First-principles data

SrAs4O6Br2 [I4/mmm] was studied in HSE06+D3(BJ), where its V/N equals 14.8 Å^3/atom.

Within r2SCAN+rVV10, Ta2Nb7 [C2/m] (at 2 GPa) is found to have a V/N of 17.7 Å^3/atom.

Within rev-vdW-DF2, Zr2TiPtSe8 [P2/m] (at 3 GPa) is found to have a V/N of 21.6 Å^3/atom.

Ca4Sb2S [I-42d] (ε_biax = +1% in the (001) plane) was studied in r2SCAN, where its V/N equals 28.9 Å^3/atom.

Within r2SCAN, YSc2In2N5 [R3m] is found to have a V/N of 12.6 Å^3/atom.

HgZn6Te7 [R3m] was studied in Stillinger-Weber (force field), where its V/N equals 29.1 Å^3/atom.

TiMo2 [Fd-3m] was studied in EAM (force field), where its V/N equals 17.6 Å^3/atom.

Within LDA+SOC, YbPd2Pt [P4/mmm] (ε_biax = +0.8% in the (001) plane) is found to have a V/N of 16.0 Å^3/atom.